- gaseous ZnFI, name: fluoroiodozinc: B2GP-PLYP-D3(BJ)//ωB97X-D3(BJ) (remark: not checked against measurements) adiabatic ionisation potential (AIP) 10.09 eV, electron affinity (adiabatic) 1.12 eV
- gaseous TeO3, name: tellurium trioxide: ωB97M-V//ωB97X-D3(BJ) (remark: not checked against measurements; unsure, as CCSD(T) disagrees; spin-contaminated) adiabatic ionisation potential (AIP) 11.38 eV